First-principles data

RbTlMoS4 [Cmcm]
functional: HSE06
calculated energy band gap: 1.31 eV

Rb2Y2UTe6 [C2/m]
functional: HSE06
calculated energy band gap: 1.93 eV

SrLa$_2$Fe$_2$O$_7$ [I4mm, No. 107]
functional: r2SCAN+U
calculated energy band gap: 2.68 eV

CdAuO$_2$ [P$\bar{1}$, No. 2]
functional: HSE06
calculated energy band gap: 2.16 eV

NaBa$_2$NpO$_6$ [C2/m, No. 12]
functional: r2SCAN
calculated energy band gap: 1.31 eV

Ag$_4$AuF$_5$ [Immm, No. 71]
functional: HSE06
calculated energy band gap: 0.84 eV

Cs2TlMg2F7 [I4/mmm]
functional: HSE06
calculated energy band gap: 6.02 eV

La$_2$InN$_3$ [C2/c, No. 15]
functional: HSE06
calculated energy band gap: 2.61 eV